Computed values

r²SCAN+rVV10 gives K3Nd(PO4)2 [#11] an incompressibility of 63 GPa.

isotropic Eliashberg theory in r²SCAN gives Ho3Pt7Ge4 [#12] an isotropic Eliashberg Tc of 1.1 K.